PbTiO3 (Amm2), (013) surface | r2SCAN+rVV10 | surface energy: 1.1 J/m2
monoclinic GeSeS (P2₁/c) | HSE06+D3 | net moment: 0.0 μB/atom
tetragonal Hf₂Zr₂O (P4/mmm), H interstitial | DFT-r2SCAN | binding energy of one added H atom: 0.63 eV | volume that one added H atom takes up: 0.9 Å³ | change of the cell's net moment with one H atom added: 0.00 μB
monoclinic PbZn₁₆Ti₇O₃₂ (C2) | r2SCANh | energy of formation: -2.3 eV/atom
monoclinic Hf₂CoP(111) surface (P2₁/m), spin-restricted | DFT-r2SCAN | work function: 4.0 eV
C15 yttrium dialuminide(110) surface | DFT-r2SCAN | surface energy: 1.4 J/m2
CeRuAsN (P4/nmm) | r2SCAN+rVV10 | density: 8.13 g/cm³ | energy above competing phases: -93 meV/atom | cohesive energy: 5.91 eV/atom | states at Fermi level: 0.32 per eV per atom
tetragonal Y₄PtSe₃(105) surface (I4/mmm) | r2SCAN+rVV10 | work function: 3.0 eV